Simulation summary

CaCr(PO4)2 (C2/m) was studied in r²SCAN+U, where its gap slope with pressure equals 22.9 meV/GPa, its computed gap slope with log volume equals -1.75 eV, its computed least direct gap slope with log volume equals -1.78 eV, its log moment slope with log volume equals 0.43 and its hydrostatic bulk modulus equals 76.1 GPa.
C10H12ClNO2 (P-1) was studied in r²SCAN+rVV10, where its gap slope with pressure equals -78.7 meV/GPa, its computed gap slope with log volume equals 0.87 eV, its computed least direct gap slope with log volume equals 0.60 eV and its hydrostatic bulk modulus equals 11.1 GPa.
Within r²SCAN, In2IrO6 (Pnnm) is found to have a gap slope with pressure of -12.1 meV/GPa, a computed gap slope with log volume of 1.26 eV, a computed least direct gap slope with log volume of 1.26 eV, a log moment slope with log volume of 0.27 and a hydrostatic bulk modulus of 104 GPa.
Within r²SCAN+rVV10, GeSbTe3 (R-3) is found to have a gap slope with pressure of -87.7 meV/GPa, a computed gap slope with log volume of 1.94 eV, a computed least direct gap slope with log volume of 3.04 eV and a hydrostatic bulk modulus of 22.2 GPa.
Within r²SCAN+rVV10, BiIn2AlS6 (C2/c) is found to have a gap slope with pressure of -33.9 meV/GPa, a computed gap slope with log volume of 1.22 eV and a hydrostatic bulk modulus of 36.0 GPa.
Within r²SCAN+U, GaVO3 (P21/m) is found to have a gap slope with pressure of -10.4 meV/GPa, a computed gap slope with log volume of 1.02 eV, a computed least direct gap slope with log volume of 0.90 eV, a log moment slope with log volume of 0.19 and a hydrostatic bulk modulus of 98.0 GPa.
Within r²SCAN+U, CaFe3Ti4O12 (Im-3) is found to have a gap slope with pressure of -1.8 meV/GPa, a computed gap slope with log volume of 0.38 eV, a computed least direct gap slope with log volume of 0.25 eV, a log moment slope with log volume of 0.00 and a hydrostatic bulk modulus of 217 GPa.
Within r²SCAN, vesignieite BaCu3V2O8(OH)2 (C2/m) is found to have a gap slope with pressure of -10.4 meV/GPa, a computed gap slope with log volume of 0.95 eV, a computed least direct gap slope with log volume of 0.63 eV, a log moment slope with log volume of 0.16 and a hydrostatic bulk modulus of 90.6 GPa.
Within r²SCAN+U, tetragonal KCrF3 is found to have a gap slope with pressure of -62.6 meV/GPa, a computed gap slope with log volume of 3.60 eV, a computed least direct gap slope with log volume of 3.44 eV, a log moment slope with log volume of 0.05 and a hydrostatic bulk modulus of 57.4 GPa.
Cs3NiCl7 (P4/mbm) was studied in r²SCAN+U+rVV10, where its gap slope with pressure equals 14.3 meV/GPa, its computed gap slope with log volume equals -0.28 eV, its computed least direct gap slope with log volume equals -0.46 eV and its hydrostatic bulk modulus equals 19.7 GPa.
LiEuTiO4 (Pbcm) was studied in r²SCAN, where its gap slope with pressure equals 14.3 meV/GPa, its computed gap slope with log volume equals -1.48 eV, its computed least direct gap slope with log volume equals -1.48 eV, its log moment slope with log volume equals 0.09 and its hydrostatic bulk modulus equals 103 GPa.
Within r²SCAN, PdIrF6 (P-31c) is found to have a gap slope with pressure of -29.2 meV/GPa, a computed gap slope with log volume of 1.49 eV, a computed least direct gap slope with log volume of 1.17 eV, a log moment slope with log volume of 0.36 and a hydrostatic bulk modulus of 51.1 GPa.
Within r²SCAN+U, ZrVSi2O7 (C2) is found to have a gap slope with pressure of -29.1 meV/GPa, a computed gap slope with log volume of 4.53 eV, a computed least direct gap slope with log volume of 4.61 eV, a log moment slope with log volume of 0.07 and a hydrostatic bulk modulus of 156 GPa.
MnMoS4 (Cmm2) was studied in r²SCAN+rVV10, where its gap slope with pressure equals -14.0 meV/GPa, its computed gap slope with log volume equals 0.48 eV, its computed least direct gap slope with log volume equals -0.53 eV, its log moment slope with log volume equals 0.87 and its hydrostatic bulk modulus equals 34.6 GPa.
(NH4)2TiP4O13 (P-1) was studied in r²SCAN+rVV10, where its gap slope with pressure equals 39.5 meV/GPa, its computed gap slope with log volume equals -1.08 eV, its computed least direct gap slope with log volume equals -1.06 eV and its hydrostatic bulk modulus equals 27.4 GPa.
Within r²SCAN, RbHgF5 (C2/m) is found to have a gap slope with pressure of 14.4 meV/GPa, a computed gap slope with log volume of -0.29 eV, a computed least direct gap slope with log volume of -0.33 eV and a hydrostatic bulk modulus of 20.1 GPa.